compound, symmetry, case, theory, result
GaGe3N5, Pm, no spin, r2SCAN, theoretical least direct gap 1.02 eV
GeSi2Te5, P21/c, -, r²SCAN+rVV10, theoretical least direct gap 1.02 eV
BaSrTc2O6, I4/mmm, -, HSE06, theoretical least direct gap 2.86 eV; density 6.78 g/cm³; energy above competing phases 9 meV/atom
Sr2ZnGeS5, "C2/c, #15", -, r2SCAN, theoretical least direct gap 2.61 eV